Computed values

C₈Mo₂Si₃Ti₃ (P3m1, trigonal) was studied in DFT (PBEsol) (remark: without LO-TO splitting), where its highest Γ-point phonon frequency equals 794 cm-1.